Calculated properties

SnCdTe2, 2D sheet, at the lattice parameters of SnGeTe2 by PBEsol => density of states within about 0.2 eV of the Fermi level 0.372 states/eV per atom
2H-elemental silver, biaxially strained by -1.2% in the (10-10) plane by SCC-DFTB (tight binding) => density of states within about 0.2 eV of the Fermi level 0.351 states/eV per atom, mean Fermi velocity 11.09 10⁵ m/s, energy relative to the unstrained cell 1.672 meV/atom, mean in-plane stress, positive in tension -1.110 GPa
Pt6PbSi2 (P-6) by r²SCAN => density of states within about 0.2 eV of the Fermi level 0.187 states/eV per atom
Nb4AsP3 (C2) by PBEsol (remark: doubtful) => density of states within about 0.2 eV of the Fermi level 0.126 states/eV per atom
Ta4VC5 (R-3m) by PBEsol => density of states within about 0.2 eV of the Fermi level 0.382 states/eV per atom
Ge4C (Imma) by PW91 => density of states within about 0.2 eV of the Fermi level 0.180 states/eV per atom
NbMo3 (Cmmm) by PBE => density of states within about 0.2 eV of the Fermi level 0.513 states/eV per atom, mean Fermi velocity 6.753 10⁵ m/s, shear modulus (Hill average) 102.1 GPa, Young's modulus (Hill average) 267.8 GPa, Drude plasma energy (mean over directions) 7.253 eV, resistivity times mean free path, ρλ (mean over directions) 7.927 10⁻¹⁶ Ω m²
tetratantalum hafnium pentacarbide (HfTa4C5) (C2/m), uniaxial [010] strain of -1.6% by PBE => density of states within about 0.2 eV of the Fermi level 0.269 states/eV per atom
HfZrSn2Te8, 2D sheet, -0.75% in-plane biaxial strain by LDA => density of states within about 0.2 eV of the Fermi level 0.376 states/eV per atom
ZrTiSi2 (Cmmm) by RPBE (remark: doubtful) => density of states within about 0.2 eV of the Fermi level 0.517 states/eV per atom
Cu2As (P4/nmm) by r²SCAN => density of states within about 0.2 eV of the Fermi level 0.318 states/eV per atom
Sr2HfRuO6 (I4/m), (100) plane strained biaxially by +2%, remaining dimensions unchanged by PBE => density of states within about 0.2 eV of the Fermi level 0.295 states/eV per atom, spin polarisation near the Fermi level -99.24 %, largest spin moment on one atom 1.406 μB, mean in-plane stress, positive in tension 7.111 GPa